Simulation summary

Task: estimate the HSE06+D3(BJ) result for interstitially incorporated H close to where an amorphous Al2O3 film meets a single layer of WSe2 (site 0.4 Å deep in the WSe2 monolayer from interface 2, bound to 1 O (charge +1) or to 2 Al (charge -1)) (remark: one site in one model; its depth differs with its charge; this method missed its lab check).
Answer: trap level E_t(+1/-1) measured from E_V of the WSe2 monolayer 1.30 eV, (+1/-1) transition level below the conduction band minimum of monolayer WSe2 0.45 eV, (+1/-1) charge transition level above the a-Al2O3 VBM 3.49 eV and thermodynamic transition level (+1/-1), energy below the conduction band minimum of amorphous Al2O3 1.94 eV

Task: estimate the r2SCAN+rVV10 result for interstitially incorporated H close to where an amorphous HfO2 film meets a single layer of WSe2 (site 0.4 Å deep in the WSe2 monolayer from interface 2, bound to 1 O (charge +1) or to 1 Hf (charge -1)) (remark: one site in one model; a metastable level in HSE06; the same calculation in HSE06 missed its lab check).
Answer: trap level E_t(0/-1) measured from E_V of the WSe2 monolayer 0.50 eV